Calculations on TaSi₄C₃Ge₂ (Cm) with r2SCAN yield an average volume per atom of 14.3 Å^3/atom.